monoclinic Mo2W2S3Te5 in Pm, -1.5% uniaxial strain along [100] | r2SCAN+D3(BJ) | harmonic mean of the directional hole effective masses 2.109 m_0 | E_strained − E_unstrained 2.580 meV per atom | tension-positive uniaxial stress -2.341 GPa
trigonal VCrSb2 in P-3m1 | GGA-PBEsol | volume per atom 19.5 Å^3/atom